Formula	Space group	System	Functional	Remark	Result
amorphous In-Ga oxide (In:Ga = 2:1)	-	In atom (neighbours O at 2.04, 2.11, 2.16, 2.16 and 2.18 Å; nearest metal Ga at 3.09 Å; 2.27 Å from the defect) at an O vacancy (charge +1; the missing O was bonded to 2 In and 2 Ga; nearest metals In at 1.8 Å, Ga at 2.0 Å, In at 2.3 Å, Ga at 2.8 Å and Ga at 3.4 Å)	HSE06 on r2SCAN geometries	not checked against measurements; a learned potential made the glass; it may ionize in a larger cell; this method's Ga and In couplings were 30 to 70% too small in two measured radicals; the isotropic part lacks core polarization; this form is never the stable one in HSE06	isotropic part of the ¹¹⁵In hyperfine tensor 405 MHz; principal hyperfine parameter Aii of ¹¹⁵In (smallest in magnitude) 384 MHz; principal ¹¹⁵In hyperfine coupling constant of intermediate magnitude 386 MHz; ¹¹⁵In hyperfine coupling tensor principal component (largest in magnitude) 445 MHz
3-hexyne adsorbed on bare Mo(110)	-	coverage 0.89 × 10¹⁴ cm⁻², molecular state	r2SCAN+rVV10	-	E_def,surf 0.12 eV; deformation energy of the adsorbate 3.26 eV; interaction energy between the distorted adsorbate and distorted surface -7.90 eV; nonlocal vdW term of the adsorption energy -0.64 eV
amorphous indium gallium zinc oxide (In:Ga:Zn = 1:1:2 in atomic ratio) with interstitial hydrogen	-	charge state -1, H bonded to Zn (1.68 Å) and In (1.97 Å), closest O 2.50 Å away from H	DFT-r2SCAN	a learned potential made the glass; this method's wavenumbers just missed their lab check	highest H vibrational frequency in the harmonic approximation 1424 cm⁻¹; Bader net charge on hydrogen -0.45 e
amorphous In-Ga-Zn oxide (In:Ga:Zn = 1:1:4)	-	Zn atom (bonded to 4 O at 1.91 to 2.01 Å), defect-free, quenched sample 2	r2SCAN with semicore states	such values missed their lab check; a learned potential made the glass	C_Q(⁶⁷Zn) 17.4 MHz
gas-phase dissociative electron attachment e⁻ + AcOnBu → CH3C(O)OCH2⁻ + nPr	-	parent molecule: butyl acetate	B2GP-PLYP-D3(BJ)//ωB97X-D3(BJ)	not checked against measurements	thermochemical reaction threshold ΔE(0 K) 3.22 eV
amorphous TiO2	-	reaction Ti-O + HF → Ti-F + H-O of one molecule with one Ti-O bond, at one 1.78 Å bond picked for a low transition state, with the attacked Ti bonded to 5 O, and the leaving O to 2 Ti at an angle of 131° to the bond, at the transition state	r2SCAN+rVV10	a learned potential made the glass; other bonds change too; the attacked bond doesn't fully break	atoms-in-molecules (AIM) charge on the Ti undergoing attack 2.31 e; net Bader charge on the departing O -1.17 e; Bader effective charge of the F atom originating from the molecule -0.77 e; q_Bader(transferred H) 0.69 e
InGaZnO₄ (R3m) with [Tl_In] = 7.7×10²⁰ cm⁻³ (6.25% of all In sites)	-	periodically doped crystal, Ga and Zn segregated by layer, neutral dopants, cell held at the pristine r2SCAN size and shape, no spin-orbit interaction	TASK on r2SCAN geometries	not checked against measurements	number of mobile carriers per dopant in the bands of the host 0.00
the reaction CH3C(C)C(C)CH3* → CH3C(C)C(C)CH2* + H* on Ru(10-11)	-	-	RPBE//rev-vdW-DF2	-	forward activation barrier from the adsorbed reactant 0.97 eV
silicon(IV) oxide	#152	α-quartz type, under purely uniaxial tensile stress along [21̄1̄0]	DFT-r2SCAN	-	transverse strain ε_[011̄0] under an applied tensile strain of 1% -0.2 %; transverse strain ε_[011̄0] under an applied tensile strain of 2.5% -0.3 %; transverse strain ε_[011̄0] under an applied tensile strain of 5% -0.5 %; transverse strain ε_[011̄0] under an applied tensile strain of 7.5% -0.4 %; transverse strain ε_[011̄0] under an applied tensile strain of 10% -0.5 %; transverse strain ε_[011̄0] under an applied tensile strain of 12.5% -0.5 %
adsorbed IrF₃ on the Si-terminated (011) facet of IrSi (axes chosen so that b < a < c)	-	-	rev-vdW-DF2	this method missed its lab check; some starts fell apart, so it may be short-lived	adsorption energy E_ads (negative = bound) -5.13 eV; formation energy relative to Ir(s), HF(g) and H₂(g) 0.42 eV
F at the Σ5 (310)[001] symmetric tilt grain boundary in fcc Ir	-	substitutional (Ir replaced), solute loading 4.28 atoms per nm²	DFT-r2SCAN	the solute changed the boundary's structure	minimum F-Ir internuclear distance 2.11 Å; QTAIM (Bader) atomic charge of the F solute -0.63 e; segregation-induced normal expansion of the grain boundary, relative to the undecorated boundary 0.04 Å
an O vacancy in amorphous In-Ga-Zn oxide (In:Ga:Zn = 2:1:3)	-	162-atom sample no. 3, Fermi level at the conduction band minimum, against ½O2	DD-PBE0	a learned potential made the glass; not checked against measurements	formation energy at the most stable site in charge state 0 2.80 eV
gas-phase dissociation SiMe2(vinyl)⁺ → SiMe2 + C2H3⁺	-	-	ωB97M-V//ωB97X-D3(BJ)	not checked against measurements	energy of dissociation at 0 K 5.46 eV
wurtzite gallium mononitride	#186	point defect Niᵢ, charge +2, spin 1, about C3v symmetry, nucleus: Ga with 4 N at 1.93 to 2.01 Å, 3.93 Å from the atom with the most spin, mean of 3 alike	r2SCAN on HSE06 geometries	-	⁶⁹Ga quadrupolar coupling constant CQ 16.4 MHz; spin-up minus spin-down electron count in the atom's Voronoi cell 0.006 electrons
diamond-structure Ge (Fd-3m) in which Al replaces 0.463% of the atoms (N_Al = 2.0×10²⁰ cm⁻³)	-	periodic arrangement of neutral dopant atoms, undoped bulk r2SCAN cell dimensions, without spin-orbit coupling, E_CBM evaluated at L	LAK on r2SCAN geometries	not checked against measurements	EV − EF (undoped host with the same number of holes in jellium) 0.150 eV
bare GaAs(110)	-	C atom (bonded to 2 O and C) of intact adsorbed acetic acid, coverage 0.74 per nm²	r2SCAN on r2SCAN+rVV10 geometries	less sure, as electrons probably drifted into a level that the hole pulls down	Bader charge on core-ionised C, counting the hole's positive charge 0.39 e; increase in the adsorbate's Bader electron population with the core hole (an overestimate of the charge transfer) 0.67